Computed values

| formula | space group | case | functional | remark | result | experiment |
|---|---|---|---|---|---|---|
| HgGeSb2Te5 | P3m1 | neutral O interstitial, 36-atom cell | GGA-PBEsol | - | calculated energy gap between occupied and unoccupied states 0.000 eV | - |
| γ-lithium aluminum oxide | - | neutral Oᵢ center, relative to the pure elements, supercell of 32 atoms | r²SCAN | - | formation enthalpy 1.70 eV | - |
| triclinic Fe₂SbAsS₂ (010) surface | P1̄, No. 2 | 10.8 Å thick | SCAN | doubtful | vacuum work function 4.75 eV | - |
| hcp zinc (101̄0) surface | - | 9.1 Å thick | PET-OMat-S (machine-learned potential) | - | surface formation energy 0.50 J m-2 | Zn (P63/mmc): mean surface energy 0.83 J/m² (at melting point) |